Simulation summary

At the DFT (r2SCAN) level, a freestanding 3.1-nm-thick (110)-oriented thin film of AlPt (space group P2₁3, cubic) (54 atomic planes, both surfaces ending in Al 0.65 Å above the adjacent Al/Pt plane as cut, [1-10] transport direction, at 300 K) (remark: not checked against measurements) shows a ballistic conductance per unit width for a Fermi level shift of -0.2 eV of 12.1 G₀/nm, a ballistic conductance per unit width for a Fermi level shift of -0.1 eV of 11.2 G₀/nm, a ballistic conductance per unit width for a Fermi level shift of +0.1 eV of 10.6 G₀/nm and a ballistic conductance per unit width for a Fermi level shift of +0.2 eV of 9.68 G₀/nm.

At the optB86b-vdW on r2SCAN geometries level, calcium diffusing by the vacancy mechanism in AlOs (space group Pm-3m, cubic) (substituting for Os, as a complex with a vacant Os site) (remark: not checked against measurements) shows a solute–vacancy binding energy (positive = attractive) of 0.35 eV.